Computed values

According to PET-MAD-S 1.6 (machine-learned potential), Ga replacing Al in CuAl$_{2}$ (Immm, no. 71) (substitution level 1/18) has a substitution energy of 0.15 eV.